HSE predicts that ordered Cd$_{0.5}$Zn$_{0.5}$GeAs$_2$ [I$\bar{4}$] has a computed least direct gap of 0.79 eV.
HSE predicts that grossite (Al$_4$CaO$_7$) has a computed least direct gap of 5.83 eV.
HSE predicts that RbCuMnS2 [I-4m2] has a computed least direct gap of 3.09 eV.
HSE gives GaZn$_2$AgSe$_2$S$_2$ [Cm] a computed least direct gap of 1.46 eV.
HSE gives CSe$_2$ [Cmce] a computed least direct gap of 2.64 eV.
HSE predicts that MgZn4Te5 [I-4] has a computed least direct gap of 2.50 eV.
HSE predicts that SnZnCu$_2$SeS$_3$ [Cm] has a computed least direct gap of 1.09 eV, a density of 4.82 g/cm³ and an energy above competing phases of 7 meV/atom.
HSE gives ordered CaHg$_{0.5}$Zn$_{0.5}$S$_2$ [I$\bar{4}$2m] a computed least direct gap of 2.67 eV.